HISS gives missing O atom with 2 H atoms added, near the boundary of monoclinic HfO₂(001) on amorphous SiO₂ (interface 1, 5.9 Å deep in the monoclinic HfO₂) (remark: one site in one model; shallow levels aren't counted; the passivant doesn't stay bonded at the defect; its depth differs with its charge) a lowest-energy charge state with the Fermi level at the valence-band maximum of monoclinic HfO₂ of 4 e and a stable charge with the Fermi level at the CBM of monoclinic HfO₂ of -4 e.